Calculated properties

At the HISS level, substitutional Te on the O site in wurtzite ZnO in P6_3mc, #186 (spin magnetic moments of 0 and 1 μB in charge states +2 and +1, respectively) shows a mass-weighted lattice relaxation ΔQ between the +2 and +1 charge states of 7.98 amu^½ Å and a max. atomic displacement, +2/+1 of 0.87 Å.
According to HSE, C on Si's site next to Ti on Si's site in beta-Si3N4 in P63/m (net spin 0 μB at charge -2 and 1 μB at charge -3, in a metastable form at charge -2) (remark: it has rearranged away from the named sites) has a mass-weighted lattice relaxation ΔQ between the -2 and -3 charge states of 1.11 amu^½ Å and a max. atomic displacement, -2/-3 of 0.11 Å.
At the HISS level, the Al-Ge pair (Al_Si–Ge_Si) in low quartz (SiO2) (spin magnetic moments of 1 and 0 μB in charge states 0 and -1, respectively) shows a mass-weighted lattice relaxation ΔQ between the 0 and -1 charge states of 2.43 amu^½ Å and a max. atomic displacement, 0/-1 of 0.18 Å.
According to r²SCAN, Te on Si's site next to Te on Si's site in diamond cubic Si in Fd-3m (net spin 0 μB at charge +2 and 1 μB at charge +1) (remark: it has rearranged away from the named sites; depends on the cell's size) has a mass-weighted lattice relaxation ΔQ between the +2 and +1 charge states of 1.06 amu^½ Å and a max. atomic displacement, +2/+1 of 0.08 Å.
According to HSE, the Si-vacancy pair (Si_Ga–V_Ga) in wurtzite GaN in P6_3mc, #186 (spin magnetic moments of 1 and 2 μB in charge states +1 and 0, respectively) (remark: the spin is unsure; may be a broken-symmetry spin state) has a mass-weighted lattice relaxation ΔQ between the +1 and 0 charge states of 1.82 amu^½ Å and a max. atomic displacement, +1/0 of 0.17 Å.
At the DD-r2SCAN level, the Al-vacancy pair (Al_Hf–V_O) in monoclinic HfO2 (O site with 3 Hf ligands, mean bond length 2.08 Å, net spin moment 1 μB when the charge is 0 and 0 μB when it is -1, metastable geometry at charge -1) shows a mass-weighted lattice relaxation ΔQ between the 0 and -1 charge states of 3.07 amu^½ Å and a max. atomic displacement, 0/-1 of 0.17 Å.
According to HISS, substitutional As on the Al site in 2H-AlN (spin magnetic moments of 0 and 1 μB in charge states +2 and +1, respectively) (remark: one charge is never the lowest (negative U)) has a mass-weighted lattice relaxation ΔQ between the +2 and +1 charge states of 1.87 amu^½ Å and a max. atomic displacement, +2/+1 of 0.39 Å.
At the HISS level, the N-Zn pair (N_O–Zn_Ga) in InGaZnO4 in P2/m, #10 (with an ordered cation distribution, O site with local environment 2 Ga + 2 Zn, mean neighbour distance 1.99 Å, net spin moment 2 μB when the charge is +2 and 1 μB when it is +1, in a metastable geometry when it is +2) (remark: one charge is never the lowest (negative U)) shows a mass-weighted lattice relaxation ΔQ between the +2 and +1 charge states of 4.51 amu^½ Å and a max. atomic displacement, +2/+1 of 0.36 Å.
According to r²SCAN, a vacancy of O next to a vacancy of Zr in HfZrO4 in Pc (on the O site with 2 Hf + 1 Zr neighbours at a mean 2.11 Å, net spin 1 μB at charge +1 and 0 μB at charge 0, in a metastable form at charge 0) has a mass-weighted lattice relaxation ΔQ between the +1 and 0 charge states of 2.78 amu^½ Å and a max. atomic displacement, +1/0 of 0.27 Å.
According to DD-r2SCAN, the P-Ti pair (P_C–Ti_Si) in 4H-SiC (on the quasi-cubic site of C and the quasi-cubic site of Si, net spin 0 μB at charge +1 and 1 μB at charge 0) has a mass-weighted lattice relaxation ΔQ between the +1 and 0 charge states of 0.84 amu^½ Å and a max. atomic displacement, +1/0 of 0.09 Å.
At the HSE level, Zr on Ga's site in zinc-blende GaAs in F-43m (net spin 0 μB at charge +1 and 1 μB at charge 0) shows a mass-weighted lattice relaxation ΔQ between the +1 and 0 charge states of 1.32 amu^½ Å and a max. atomic displacement, +1/0 of 0.04 Å.
According to DD-r2SCAN, substitutional Ni on the Mg site in rock-salt MgO (spin magnetic moments of 1 and 2 μB in charge states +1 and 0, respectively) has a mass-weighted lattice relaxation ΔQ between the +1 and 0 charge states of 1.59 amu^½ Å and a max. atomic displacement, +1/0 of 0.17 Å.
According to HSE, Zn on Al's site in α-Al2O3 in R-3c (net spin 1 μB at charge 0 and 0 μB at charge -1) has a mass-weighted lattice relaxation ΔQ between the 0 and -1 charge states of 1.18 amu^½ Å and a max. atomic displacement, 0/-1 of 0.09 Å.
According to HISS, substitutional Co on the Ti site in rutile (TiO2) (spin magnetic moments of 2 and 1 μB in charge states +1 and 0, respectively) (remark: one charge is never the lowest (negative U); the same atoms are lower as another defect; depends on the cell's size) has a mass-weighted lattice relaxation ΔQ between the +1 and 0 charge states of 4.11 amu^½ Å and a max. atomic displacement, +1/0 of 0.23 Å.
At the HSE level, substitutional Se on the O site in bixbyite In2O3 in Ia-3, #206 (spin magnetic moments of 1 and 0 μB in charge states +5 and +4, respectively) (remark: it has rearranged away from the named sites; one charge is never the lowest (negative U); an unsure charge correction) shows a mass-weighted lattice relaxation ΔQ between the +5 and +4 charge states of 3.57 amu^½ Å and a max. atomic displacement, +5/+4 of 0.23 Å.